Computed values

Calculations on single Fe adatom on a free-standing pristine GaS monolayer (in its most strongly bound position) with r²SCAN+rVV10 yield an atom-to-midplane distance of the sheet of 0.00 Å, a Bader charge of Fe of 0.02 e, an atomic moment of iron by Hirshfeld analysis of 1.92 μB, a net magnetic moment (spin) of 2 μB and a shortest Fe-Ga distance of 2.40 Å.